* Ca2TiSiSe2O12 [C2]: HSE computed VBM–CBM gap 4.3 eV
* Fe6CoPt2Ni [P4mm], (110) slab, thickness t = 7.7 Å: HSEsol computed VBM–CBM gap 0.0 eV
* ZrNi3Zn2 [P-3m1], (10-10) surface, 10.8 Å film: HSE computed VBM–CBM gap 0.0 eV
* Ru2Co [P-3m1]: optB88-vdW computed VBM–CBM gap 0.0 eV
* MgS [I-43m]: LAK computed VBM–CBM gap 3.9 eV
* HgGa4Sb4Te [R3m], (11-20) surface, 8.7 Å film: optPBE-vdW computed VBM–CBM gap 0.6 eV
* In6N3PAs2 [P31m], (10-10) slab, thickness t = 5.8 Å: r²SCAN computed VBM–CBM gap 0.6 eV
* BaCa4Te5 [C2/m], (100) slab, thickness t = 13.1 Å: HSE computed VBM–CBM gap 2.0 eV
* La3N2S [P-3m1], (11-20) slab, thickness t = 5.7 Å: HSE computed VBM–CBM gap 0.0 eV
* CuCd2GaTe4 [I-42m]: HSE computed VBM–CBM gap 1.3 eV
* TlNbOBr4 [C2]: DFT-LDA computed VBM–CBM gap 1.0 eV
* CaS2O6 [R3], atomically thin sheet, 2 ML: HSE06+D3 computed VBM–CBM gap 7.4 eV
* Ca2AlGeAs [P21/m], (010) slab, thickness t = 16.9 Å: HSEsol computed VBM–CBM gap 1.0 eV
* AgCu4Al3 [P3m1], (11-20) slab, thickness t = 5.5 Å: HSE computed VBM–CBM gap 0.0 eV
* K3RbCd2Cl4Br4 [Amm2]: vdW-DF-cx computed VBM–CBM gap 2.8 eV
* NiZn2Al6 [P-62m], (10-10) surface, 17.9 Å film: r²SCAN computed VBM–CBM gap 0.0 eV